DFT results

When the gas-phase dissociation CuCp(OH) → CuCp + OH is calculated with B2GP-PLYP-D3(BJ)//ωB97X-D3(BJ) (remark: not checked against measurements; the double hybrid and the other functionals disagree), the D_0 is 2.16 eV.
We ran ωB97M-V//ωB97X-D3(BJ) on the gas-phase dissociation Mo(NtBu)(OH) → Mo(OH) + NtBu (remark: not checked against measurements) and found that its D_0 is 4.74 eV.
When the gas-phase dissociation AgBr → Ag + Br is calculated with ωB97M-V//ωB97X-D3(BJ) (remark: not checked against measurements; includes a large, rough spin-orbit shift), the D_0 is 2.86 eV.
When the gas-phase dissociation Sn(SMe)4 → Sn(SMe)3 + SMe is calculated with PBE0-D3(BJ)//ωB97X-D3(BJ) (remark: not checked against measurements), the D_0 is 2.72 eV.
When the gas-phase dissociation SnH3(NEt2) → SnH2(NEt2) + H is calculated with r²SCAN-D4//ωB97X-D3(BJ) (remark: not checked against measurements), the D_0 is 2.81 eV.
When the gas-phase dissociation RhH(PF3)4 → Rh(PF3)4 + H is calculated with B2GP-PLYP-D3(BJ)//ωB97X-D3(BJ) (remark: not checked against measurements), the D_0 is 3.20 eV.
When cleavage of the Ga(NH₂)–Cl bond in gas-phase GaCl(NH₂) is calculated with r²SCAN-D4//ωB97X-D3(BJ) (remark: not checked against measurements), the D_0 is 2.64 eV.
When the unimolecular gas-phase decomposition of W(CO)₃(NH₃) to W(CO)₂(NH₃) + CO is calculated with B2GP-PLYP-D3(BJ)//ωB97X-D3(BJ) (remark: not checked against measurements), the D_0 is 3.16 eV.